Simulation summary

Calculations on an Al atom (in C2H6AlCl; bonded to 2 C and Cl, and to F of the surface) of reacted AlMe2Cl (turned into C2H6AlClF (with F from the slab, on Si)) on F-capped Si(111) with F bonded 1:1 to the top-layer Si atoms (at a coverage of 0.87/nm²) with r2SCAN+rVV10 (remark: an idealized termination; other products may be lower) yield a r(Al-C) of 1.93 angstrom, a r(Al-Cl) of 2.54 angstrom, a r(Al_ads–F_surf) of 1.72 angstrom and a Δz above the uppermost heavy atom of the adsorbate-free surface of 1.6 angstrom.